Calculated properties

crystal  space group  method  remark  energy of hydrolysis to H2S [eV per H₂O]
LiRhS2  #166  r²SCANh  the crystal is unstable  -0.12